DFT results

[DFT (r2SCAN)] Rh2Pt6P3(001) slab (space group I41md, tetragonal): E_surf = 1.05 J/m2